Calculated properties

AlN (aluminum nitride), aluminum-site magnesium complexed with an interstitial hydrogen atom (Mg_Al–H_i), charge -1, spin 1/2, about Cs symmetry, nucleus: N with 3 Al at 1.84 to 1.87 Å, 1 Mg at 2.04 Å and 1 H at 2.07 Å, 2.07 Å from the atom with the most spin, mean of 2 alike | DFT-HSE06 (remark: this charge is never the stable one) | isotropic ¹⁴N hyperfine coupling a: 19.7 MHz | axial ¹⁴N hyperfine coupling b (A∥ = a + 2b): 4.92 MHz | quadrupole coupling eQVzz/h of ¹⁴N: -0.70 MHz | field-gradient asymmetry η: 0.65 | net spin on the atom (in its Voronoi cell): 0.091 electrons | net s spin on the atom (in its PAW sphere): 0.008 electrons